Simulation summary

At the DFT (r2SCAN) level, TiTaRhAu (space group P4mm) shows an absorption of a small sphere in water (400 to 700 nm) of 10 μm²/μm³ and an absorption of a small sphere in water (700 to 1350 nm) of 4.3 μm²/μm³. At the DFT (r2SCAN) level, AuIn (space group P63/mmc) shows an absorption of a small sphere in water (400 to 700 nm) of 12 μm²/μm³ and an absorption of a small sphere in water (700 to 1350 nm) of 3.4 μm²/μm³. According to DFT (r2SCAN), SrAg9Zn3 (space group C2/m) has an absorption of a small sphere in water (400 to 700 nm) of 21 μm²/μm³ and an absorption of a small sphere in water (700 to 1350 nm) of 2.4 μm²/μm³. At the DFT (r2SCAN) level, Co2NiInN (space group P4/mmm) shows an absorption of a small sphere in water (400 to 700 nm) of 13 μm²/μm³ and an absorption of a small sphere in water (700 to 1350 nm) of 5.9 μm²/μm³.